Computed values

* H-covered Si(001)-2×1, reaction SiH3CH3(g) + H* → SiH2CH3* + H2(g) (exchange with a surface group; the two bonds swap partners) at a surface Si atom, 2.36 nm² cell: RPBE//r2SCAN+rVV10 (remark: not checked against measurements) activation energy from the adsorbed state 2.62 eV, transition state energy E_TS referenced to the non-interacting reactants 2.81 eV, ΔE‡_rev (adsorbed products → TS) 2.60 eV, largest energy rise from any state to any later state along the reaction coordinate, including product desorption 2.81 eV
* amorphous Si3N4 with 4.3 NH2 and 4.3 NH per nm², reaction Hacac → acac* + H* (by O-H scission, opening one of the surface's Si-N bonds; Hacac = acetylacetone (enol)), 1.16 nm² cell: ωB97M-V//r2SCAN+rVV10 (remark: r2SCAN+rVV10 missed its lab check on barriers; its edge-sharing tetrahedra may be unusually reactive; one patch of a glass that a learned potential made; the slab has a lower form) activation barrier from the adsorbed state 0.30 eV, ΔE_TS (vs. separated reactants) -0.46 eV
* O-terminated TiN(111) with 1 ML O on the sites of the next N layer and H on 1/3 of the O atoms, reaction O-H* + HfCpCl3 → O-Hf(C5H5)Cl2* + HCl (HfCpCl3 = trichloro(cyclopentadienyl)hafnium), 0.93 nm² surface unit cell: RPBE//r2SCAN+rVV10 (remark: r2SCAN+rVV10 missed its lab check on barriers; a lower path may exist; other bonds change too) activation barrier from the adsorbed state 1.57 eV, ΔE_TS (vs. separated reactants) 1.63 eV
* clean (0001) facet of α-Al2O3, ligand transfer O* + MoF6 → O-MoF5* + F*, which hands F to a top Al atom (originally bonded to 3 O), surface unit cell of 1.37 nm²: HSE06-D3(BJ)//r2SCAN+rVV10 (remark: not checked against measurements) activation energy from the adsorbed state 0.02 eV, apparent activation barrier relative to the separated reactants -2.19 eV, overall activation energy, taken as the largest climb from any state to a later one 0.02 eV
* non-crystalline SiO2 carrying 4.1 Si-CH3 moieties per nm², etch step (*O)2Si(CH3)2 + H2O(g) → (*O)2Si(CH3)(OH) + CH4(g) (H2O replacing CH3), Si site, starting coordination 2 O (1.64, 1.65 Å) + 2 C (1.84, 1.85 Å), rupture of the 1.85 Å bond, lateral cell area 1.45 nm²: HSE06-D3(BJ)//r2SCAN+rVV10 with a CCSD(T) cluster correction (remark: r2SCAN+rVV10 missed its lab check on barriers; may include the release of crowding strain; one patch of a glass that a learned potential made; one site of one small amorphous model) activation energy from the adsorbed state 2.47 eV, transition state energy E_TS referenced to the free reactants 2.15 eV, ΔE‡_rev (adsorbed products → TS) 3.62 eV
* Ge(100)-(2×1), with one H on each dimer atom, reaction Ge-H* + Sn(NMe2)4 → Ge-Sn(NMe2)3* + HNMe2 (ligand exchange on a hydrogen-ended surface), 1.28 nm² cell: HSE06-D3(BJ)//r2SCAN+rVV10 with a ωB97M-V cluster correction (remark: not checked against measurements) activation energy from the adsorbed state 0.41 eV, relative energy of the transition state (zero = separated reactants) -0.43 eV, ΔE‡_rev (adsorbed products) 1.34 eV, overall barrier height, largest energy difference between any state and a later, higher one, counting desorption 0.41 eV
* Na2Si2O5 (amorphous), reaction Si-O + H2O → Si-OH + H-O of one molecule with one Si-O bond, one representative 1.58 Å bond forming angles of 92°, 108° and 132° at O, with 4 O ligands on the attacked Si and 1 Si and 3 Na on the leaving O: r2SCAN on r2SCAN+rVV10 geometries (remark: barely checked against measurements; a learned potential made the glass; other bonds change too; probably about 0.2 eV too low, to judge by coupled cluster on molecules; the search is unsure in glasses with a metal; includes the molecule's move from another atom, where it may react more easily; the attacked bond doesn't fully break) transition-state energy above the molecule's lowest state beside the bond 0.87 eV
* AlN(0001) with 3/4 ML NH2 and 1/4 ML NH3 on the top-layer Al atoms, reaction N-H* + Ru(chd)(CO)3 → N-Ru(CO)3(chd·H)* (with further changes of bonds; Ru(chd)(CO)3 = tricarbonyl(1,3-cyclohexadiene)ruthenium), 1.00 nm² surface unit cell: ωB97M-V//r2SCAN+rVV10 (remark: r2SCAN+rVV10 missed its lab check on barriers; the polar slab has an unscreened field) activation barrier from the adsorbed state 3.03 eV, ΔE_TS (vs. separated reactants) 2.35 eV
* bare Pt(111), reaction AcOH → OAc* + H* (by O-H scission; AcOH = acetic acid), 1.07 nm² cell: RPBE//r2SCAN+rVV10 (remark: r2SCAN+rVV10 missed its lab check on barriers; its electronic state is in doubt) activation barrier from the adsorbed state 0.71 eV, ΔE_TS (vs. separated reactants) 0.78 eV
* amorphous HfO2 film surface with an areal OH density of 6.7/nm², reaction [C5H7O2]* + Ru(EtCp)2 → EtCp* + [C5H7O2]Ru(EtCp)* (Ru(EtCp)2 = bis(ethylcyclopentadienyl)ruthenium) at a full inhibitor layer of acetylacetone (enol) (bound by Hacac + OH* → C5H7O2* + H2O; 3.3 per nm²), 1.19 nm² surface unit cell: rev-vdW-DF2//r2SCAN+rVV10 (remark: not checked against measurements; crowded by its periodic images; from a constrained structure, not a true saddle; one patch of a glass that a learned potential made) activation barrier from the adsorbed state 4.55 eV
* Mo(110) (clean surface), reaction BuPO3H2 → C4H10O3P* + H* (by C-H scission; BuPO3H2 = butylphosphonic acid), 1.12 nm² surface unit cell: rev-vdW-DF2//r2SCAN+rVV10 (remark: r2SCAN+rVV10 missed its lab check on barriers) activation barrier from the adsorbed state 0.73 eV, ΔE_TS (vs. separated reactants) -1.02 eV
* Cu(111) (clean surface), reaction IMe → C5H7N2* + H* (by C-H scission; IMe = 1,3-dimethylimidazol-2-ylidene), 0.88 nm² surface unit cell: optB88-vdW//r2SCAN+rVV10 (remark: r2SCAN+rVV10 missed its lab check on barriers) activation barrier from the adsorbed state 1.27 eV, ΔE_TS (vs. separated reactants) -0.27 eV
* a-MoO3 with 4.1 OH/nm² (Mo native oxide model), reaction OH* + aniline → NHPh* + H2O, 1.46 nm² surface unit cell: HSE06-D3(BJ)//r2SCAN+rVV10 (remark: r2SCAN+rVV10 missed its lab check on barriers; an electron probably moves on adsorption; one patch of a glass that a learned potential made; the adsorbed molecule is an ion) activation barrier from the adsorbed state 1.78 eV
* amorphous SiOCN containing 11 atomic percent hydrogen (modeled as Si40O40N18C10H14), reaction Si-O + H2O → Si-OH + H-O of one molecule with one Si-O bond, at the bond giving the lowest saddle point located: r2SCAN+rVV10 (remark: barely checked against measurements; the glass is a bond-switching model; probably about 0.2 eV too low, to judge by coupled cluster on molecules) transition-state energy above the molecule's lowest state beside the bond 0.88 eV
* bixbyite-structure In2O3(111) surface hydroxylated with 3.4 bridge-bonded OH per nm², reaction OH* + MeSO3H → O3SMe* + H2O (surface group's replacement), surface cell area 1.78 nm²: RPBE//r2SCAN+rVV10 (remark: not checked against measurements; a barrierless path may exist; a higher saddle may lie on the way; a lower path may exist; the product isn't quite the equation's; the saddle covers only a later part of the step) E_act, measured from the start of the reaction coordinate 0.09 eV, relative energy of the transition state (zero = separated reactants) -0.89 eV, ΔE‡_rev (adsorbed products) 0.10 eV, overall barrier height, largest energy difference between any state and a later, higher one, counting desorption 0.43 eV
* adsorbate-free GaAs(001)-β2(2×4), reaction In(CH3)3(g) → In(CH3)2* + CH3* (dissociative adsorption) at the two atoms of one dimer (bare As and bare As), dimer of the uppermost layer, lateral cell area of 2.55 nm²: rev-vdW-DF2//r2SCAN+rVV10 (remark: r2SCAN+rVV10 missed its lab check on barriers) activation energy from the adsorbed state 1.12 eV, relative energy of the transition state (zero = separated reactants) 0.54 eV, reverse barrier 1.78 eV, overall reaction barrier, maximum energy rise from any state to a subsequent state 1.12 eV
* methylated silica glass (SiCOH) with three Si atoms for every two methyl groups (simulation cell Si27C18O45H54), reaction Si-O + H2O → Si-OH + H-O of one molecule with one Si-O bond, at the bond giving the lowest saddle point located: rev-vdW-DF2 on r2SCAN+rVV10 geometries (remark: barely checked against measurements; the glass is a bond-switching model; probably about 0.2 eV too low, to judge by coupled cluster on molecules) transition-state energy above the molecule's lowest state beside the bond 1.28 eV
* GaN(10-10) surface terminated by one NH2 per top-layer Ga and one H per top-layer N, reaction N-H* + N-GaMe2* → (N)2GaMe* + CH4 (later ligand exchange; following N-H* + GaMe3 → N-GaMe2* + CH4; the grafted Ga is bonded to one N and one NH2 of the surface), surface cell area 0.99 nm²: RPBE//r2SCAN+rVV10 (remark: r2SCAN+rVV10 missed its lab check on barriers; a lower path may exist) forward activation energy 1.74 eV
* Rh(111) with its terrace covered by 1.0 Br per nm², etch step *RhBr2 + *Br → RhBr3(g) (the Rh is an adatom, and takes Br from the terrace), surface unit cell of 0.99 nm²: rev-vdW-DF2//r2SCAN+rVV10 (remark: not checked against measurements; a higher saddle may lie on the way; its electronic state is in doubt; r2SCAN+rVV10's magnetism here may be an artefact) barrier height 0.32 eV
* clean Si(001)-2×1, reaction AsH3(g) → AsH2* + H* (dissociative adsorption; AsH2 goes to the Si atom and H to the Sb atom) at the two atoms of one dimer (bare Si and bare Sb), 2.36 nm² cell: r2SCAN+rVV10 (remark: this method missed its lab check on barriers; a barrierless path may exist; a lower path may exist; the adsorbed state is at another site) activation energy from the adsorbed state 1.22 eV
* bare C54-phase TiSi2(001), reaction Mo(CO)6 → Mo(CO)5* + CO* (with further changes of bonds), 1.57 nm² surface unit cell: optB88-vdW//r2SCAN+rVV10 (remark: r2SCAN+rVV10 missed its lab check on barriers; includes a rearrangement of the surface; other bonds change too; the adsorbed molecule has a nearly broken bond; the slab has a lower form) activation barrier from the adsorbed state 0.42 eV
* otherwise clean Si(001)-2×1, with its top layer of Ge, reaction SiH2Cl* → SiH2* + Cl* (decomposition of an adsorbed fragment; the group's Cl moves to a surface Ge atom that is three or more bonds from its site, and its Si atom bonds to a surface Ge atom that is two bonds from its site) at the two atoms of one dimer (Ge-SiH2Cl and Ge-Cl), 2.36 nm² cell: HSE06-D3(BJ)//r2SCAN+rVV10 (remark: r2SCAN+rVV10 missed its lab check on barriers; a state with two lone dangling bonds may have a lower, spin-polarized form) forward activation energy 0.90 eV, reverse barrier 0.53 eV
* bare WO3(001) slab of the monoclinic polymorph, reaction SiMe3(NMe2) → SiMe3* + NMe2* (dissociative adsorption), surface cell area 1.08 nm²: r2SCAN+rVV10 (remark: this method missed its lab check on barriers; the path was followed in a higher electronic state) activation energy from the adsorbed state 1.58 eV, relative energy of the transition state (zero = separated reactants) 0.61 eV, overall reaction barrier, maximum energy rise from any state to a subsequent state 1.58 eV
* W(110) (clean surface), reaction SiMe2(nBu)(NMe2) → C8H20NSi* + H* (by C-H scission; SiMe2(nBu)(NMe2) = butyl(dimethylamino)dimethylsilane), 1.13 nm² surface unit cell: RPBE//r2SCAN+rVV10 (remark: r2SCAN+rVV10 missed its lab check on barriers; crowded by its periodic images) activation barrier from the adsorbed state 0.52 eV, ΔE_TS (vs. separated reactants) 1.27 eV